Calculated properties

(010)-oriented In$_3$GaTe$_4$ surface in P$\bar{1}$, 13.9 Å thick film by DFT-r2SCAN (remark: doubtful: it includes the strain energy of another functional's geometry) -> surface energy per unit area 0.23 J/m^2
(100)-oriented Ti$_3$NbN$_4$ surface in I4/mmm, 6.4 Å thick film by optB88-vdW (remark: doubtful: it includes the strain energy of another functional's geometry) -> surface energy per unit area 1.63 J/m^2
(100)-oriented Co$_4$Pd$_3$ surface in C2/m, 5.2 Å thick film by DFT-PBEsol -> surface energy per unit area 2.27 J/m^2
(010)-oriented Zr$_2$NbN$_3$ surface in Immm, 6.8 Å thick film by DFT-PBEsol (remark: doubtful: it includes the strain energy of another functional's geometry) -> surface energy per unit area 1.62 J/m^2
(010)-oriented YInScAlN$_4$ surface in Cm, 5.3 Å thick film by SevenNet-0 (machine-learned potential) -> surface energy per unit area 1.13 J/m^2
ε-Ti2N in P42/mnm, (001) surface, 7.5 Å film by DFT-PBE (remark: doubtful: it includes the strain energy of another functional's geometry) -> surface energy per unit area 2.71 J/m^2
chromatite (calcium chromate), (110) slab, 13.0 Å thick film by r²SCAN+rVV10 (remark: doubtful) -> surface energy per unit area 0.68 J/m^2
(001)-oriented Al$_2$Cu surface in C2/m, 18.0 Å thick film by DFT-PBEsol (remark: doubtful: it includes the strain energy of another functional's geometry) -> surface energy per unit area 0.92 J/m^2